gas-phase reaction GeMe4 + H2O → GeMe3(OH) + CH4 | PBE0-D3(BJ) (remark: not checked against measurements) | enthalpy of reaction at 298 K -48.5 kJ/mol | reaction entropy at 298 K and 1 bar 13 J/(mol K)
the gas-phase reaction CoI2 + SiH4 → CoHI + SiH3I | PBE0-D3(BJ) (remark: not checked against measurements; spin-orbit coupling is treated only roughly) | enthalpy of reaction at 298 K 100.4 kJ/mol | reaction entropy at 298 K and 1 bar 33 J/(mol K)
gas-phase reaction Zr(NMe2)4 + NH3 → Zr(NH2)(NMe2)3 + HNMe2 | ωB97M-V//PBE0-D3(BJ) (remark: not checked against measurements) | enthalpy of reaction at 298 K 5.4 kJ/mol | ΔG_rxn at 298 K and 1 bar -6 kJ/mol | ΔG_rxn at 500 K and 1 bar -15 kJ/mol | ΔG_rxn at 700 K and 1 bar -25 kJ/mol
vapor-phase ligand metathesis of WOF4 with AlCl3 giving WOClF3 and AlCl2F | PW6B95-D3(BJ)//ωB97X-D3(BJ) (remark: not checked against measurements) | ΔH_rxn at 298 K -1.2 kJ/mol
gas-phase reaction Al(Me-amd)(CH3)2 → Al(CH3NC(CH2)NCH3)(CH3) + CH4, Me-amd: N,N'-dimethylacetamidinate | optB88-vdW//PBE0-D3(BJ) (remark: not checked against measurements) | enthalpy of reaction at 298 K 128.2 kJ/mol
the gas-phase oxidative addition Pt(CH3)2 + CH3CH2I → Pt(C2H5)(CH3)2I | r²SCAN-D4//ωB97X-D3(BJ) (remark: the same calculation in ωB97M-V missed its lab check on transition metals' reaction enthalpies) | ΔH_rxn at 298 K -151.8 kJ/mol
gas-phase reaction Al(Me-amd)(C2H5)2 → AlH(Me-amd)(C2H5) + C2H4, Me-amd: N,N'-dimethylacetamidinate | PBE0-D3(BJ) (remark: the same calculation in ωB97M-V missed its lab check) | enthalpy of reaction at 298 K 134.0 kJ/mol | reaction entropy at 298 K and 1 bar 156 J/(mol K)
gas-phase reaction Hf(MeCp)2(CH3)2 + Si(OH)(NH2)3 → Hf(OSi(NH2)3)(MeCp)(CH3)2 + MeCpH, second reactant: a molecular model of a silanol on nitride; surface modeled: silicon nitride; MeCpH: 1-methylcyclopentadiene | ωB97M-V//ωB97X-D3(BJ) (remark: not checked against measurements) | ΔH_rxn at 298 K -4.8 kJ/mol | Gibbs free energy of reaction at 100 °C and 1 bar -16.5 kJ/mol | Gibbs free energy of reaction at 200 °C and 1 bar -18.4 kJ/mol | Gibbs free energy of reaction at 300 °C and 1 bar -20.1 kJ/mol | Gibbs free energy of reaction at 400 °C and 1 bar -21.5 kJ/mol
vapor-phase conversion of TiF4 to Ti(N(CH3)2)F3 by ligand exchange with SiH3N(CH3)2 (byproduct SiH3F) | CCSD(T)//ωB97X-D3(BJ) (remark: not checked against measurements) | ΔH_rxn at 298 K -22.3 kJ/mol
gas-phase reaction Ti(NMe2)3(OEt) → TiH(NMe2)3 + MeCHO | ωB97M-V//PBE0-D3(BJ) (remark: not checked against measurements) | enthalpy of reaction at 298 K 217.8 kJ/mol | ΔG_rxn at 298 K and 1 bar 170 kJ/mol | ΔG_rxn at 500 K and 1 bar 134 kJ/mol | ΔG_rxn at 700 K and 1 bar 97 kJ/mol
gas-phase oxidative addition of NH3 to RhCl(PF3)2 to form RhH(NH2)Cl(PF3)2 | PBE0-D3(BJ)//ωB97X-D3(BJ) (remark: the same calculation in ωB97M-V missed its lab check on transition metals' reaction enthalpies) | ΔH_rxn at 298 K 16.8 kJ/mol
gas-phase oxygen atom transfer (OAT) reaction of MoO2I2 with CO forming MoOI2 and CO2 | PBE0-D3(BJ)//ωB97X-D3(BJ) (remark: the same calculation in ωB97M-V missed its lab check on transition metals' reaction enthalpies) | ΔH_rxn at 298 K 8.8 kJ/mol
gas-phase ligand exchange Al(CH3CH(CH3)O)(CH3)2 + SiH2Cl2 → Al(CH3)2Cl + SiH2ClOCH(CH3)2 | ωB97M-V//ωB97X-D3(BJ) (remark: not checked against measurements) | ΔH_rxn at 298 K -44.7 kJ/mol | Gibbs free energy of reaction at 100 °C and 1 bar -43.6 kJ/mol | Gibbs free energy of reaction at 200 °C and 1 bar -43.4 kJ/mol | Gibbs free energy of reaction at 300 °C and 1 bar -43.3 kJ/mol | Gibbs free energy of reaction at 400 °C and 1 bar -43.1 kJ/mol
gas-phase reaction Y(iPr-fmd)3 + NH3 → Y(NH2)(iPr-fmd)2 + HiPr-fmd, iPr-fmd: N,N'-diisopropylformamidinato | ωB97M(2)//PBE0-D3(BJ) (remark: not checked against measurements) | enthalpy of reaction at 298 K 129.1 kJ/mol
gas-phase ligand exchange SiH2Cl2 + Al(N(CH3)2)3 → SiH2ClN(CH3)2 + Al(N(CH3)2)2Cl | PW6B95-D3(BJ)//ωB97X-D3(BJ) (remark: not checked against measurements) | ΔH_rxn at 298 K -59.6 kJ/mol
gas-phase reaction MeCpH → MeCp + H, MeCpH: 1-methylcyclopentadiene | ωB97M-V//PBE0-D3(BJ) | enthalpy of reaction at 298 K 334.4 kJ/mol
gas-phase reaction Bi(NEt2)3 + H2O → Bi(NEt2)2(OH) + HNEt2 | PBE0-D3(BJ) (remark: not checked against measurements) | enthalpy of reaction at 298 K -27.5 kJ/mol | reaction entropy at 298 K and 1 bar 45 J/(mol K)
gas-phase reaction SiH3OCH(CH3)2 → SiH2OCH(CH3)2 + H | CCSD(T)//PBE0-D3(BJ) (remark: not checked against measurements) | enthalpy of reaction at 298 K 386.4 kJ/mol
gas-phase reaction Ge(NMe2)4 → GeH(NMe2)3 + MeN=CH2 | r²SCAN-D4//PBE0-D3(BJ) (remark: not checked against measurements) | enthalpy of reaction at 298 K 113.7 kJ/mol
gas-phase reaction Rh(EtCp)(chd) + H2 → RhH(chd) + EtCpH, chd: 1,3-cyclohexadiene | r²SCAN-D4//PBE0-D3(BJ) (remark: not checked against measurements) | enthalpy of reaction at 298 K 241.3 kJ/mol
gas-phase reaction Hf(CH3O)3Cp + Si(O)(OSiH3)2 → Hf(OSi(OCH3)(OSiH3)2)(CH3O)2Cp, second reactant: a molecular model of a silanone, which is an Si=O; surface modeled: silica | ωB97M-V//ωB97X-D3(BJ) (remark: not checked against measurements) | ΔH_rxn at 298 K -341.7 kJ/mol | Gibbs free energy of reaction at 100 °C and 1 bar -261.6 kJ/mol | Gibbs free energy of reaction at 200 °C and 1 bar -239.8 kJ/mol | Gibbs free energy of reaction at 300 °C and 1 bar -218.2 kJ/mol | Gibbs free energy of reaction at 400 °C and 1 bar -196.7 kJ/mol
gas-phase reaction Ti(NEt2)4 + HF → TiF(NEt2)3 + HNEt2 | PBE0-D3(BJ) (remark: not checked against measurements) | enthalpy of reaction at 298 K -122.4 kJ/mol | reaction entropy at 298 K and 1 bar 42 J/(mol K)
the gas-phase protolysis WF6 + CH3OH → W(CH3O)F5 + HF | r²SCAN-D4//ωB97X-D3(BJ) (remark: the same calculation in ωB97M-V missed its lab check on transition metals' reaction enthalpies) | ΔH_rxn at 298 K -14.5 kJ/mol
the gas-phase reaction Ir(allyl)(chd) + H2 → IrH(chd) + propene, chd: 1,3-cyclohexadiene | ωB97M-V//PBE0-D3(BJ) (remark: not checked against measurements) | enthalpy of reaction at 298 K 100.7 kJ/mol | ΔG_rxn at 298 K and 1 bar 81 kJ/mol | ΔG_rxn at 500 K and 1 bar 66 kJ/mol | ΔG_rxn at 700 K and 1 bar 53 kJ/mol
gas-phase reaction SiH3(NEtMe) → SiH2 + HNEtMe | PBE0-D3(BJ) (remark: not checked against measurements) | enthalpy of reaction at 298 K 277.9 kJ/mol | reaction entropy at 298 K and 1 bar 155 J/(mol K)
vapor-phase ligand metathesis of NbCl5 with SiH(CH3)3 giving NbHCl4 and SiCl(CH3)3 | PBE0-D3(BJ)//ωB97X-D3(BJ) (remark: not checked against measurements) | ΔH_rxn at 298 K -12.0 kJ/mol
gas-phase reaction Zn(NEt2)2 + HF → ZnF(NEt2) + HNEt2 | PBE0-D3(BJ) (remark: not checked against measurements) | enthalpy of reaction at 298 K -48.3 kJ/mol | reaction entropy at 298 K and 1 bar 45 J/(mol K)
the gas-phase reaction Al(CH2CHCH2)(CH3)2 → Al(CH2CHCH)(CH3) + CH4 | CCSD(T)//PBE0-D3(BJ) (remark: not checked against measurements) | enthalpy of reaction at 298 K 82.9 kJ/mol
gas-phase reaction C6H5NH2 + Si(NH2)(OSiH3)3 → NH3 + Si(OSiH3)3(NHC6H5), second reactant: a molecular model of an amino group on oxide; surface modeled: silicon oxynitride | ωB97M-V//ωB97X-D3(BJ) (remark: not checked against measurements) | ΔH_rxn at 298 K -8.5 kJ/mol | Gibbs free energy of reaction at 100 °C and 1 bar 9.0 kJ/mol | Gibbs free energy of reaction at 200 °C and 1 bar 14.4 kJ/mol | Gibbs free energy of reaction at 300 °C and 1 bar 20.1 kJ/mol | Gibbs free energy of reaction at 400 °C and 1 bar 25.8 kJ/mol
the gas-phase reaction Hf(N(CH3)2)4 → Hf(N(CH3)2)3(CH3N) + CH3 | optB88-vdW//PBE0-D3(BJ) (remark: not checked against measurements) | enthalpy of reaction at 298 K 317.3 kJ/mol
gas-phase reaction Te(OiPr)2 → TeH(OiPr) + Me2CO | CCSD(T)//PBE0-D3(BJ) (remark: not checked against measurements) | enthalpy of reaction at 298 K 38.7 kJ/mol
gas-phase reaction TiCl4 + H2O → TiCl3(OH) + HCl | ωB97M-V//PBE0-D3(BJ) (remark: not checked against measurements) | enthalpy of reaction at 298 K 5.3 kJ/mol | ΔG_rxn at 298 K and 1 bar -3 kJ/mol | ΔG_rxn at 500 K and 1 bar -9 kJ/mol | ΔG_rxn at 700 K and 1 bar -15 kJ/mol